First-principles data

crystal, symmetry, functional, lattice constant a [Å], lattice constant c [Å], density [g/cm³], mean distance to the nearest neighbour [Å], shortest distance between two atoms [Å]
Hf2CrN3, "P-3m1, #164", DFT-PBE, 3.166, 7.383, 11.69, 2.182, 2.132